DFT results

According to r2SCAN shifted to the HSE06 gap, K2TeO4 [Fddd] has a static refractive index n(0) of 1.61, a high-frequency relative permittivity of 2.59, an index of refraction n for 589 nm light of 1.63, an optical anisotropy Δn in the long-wavelength limit of 0.025, a birefringence at 589 nm of 0.026 and a ν_d of 37. At the r2SCAN level, Y2FeAgC [P4/mmm] shows an ε′(633 nm) of 4.6 and an imaginary relative permittivity (2nk) at 633 nm of 15.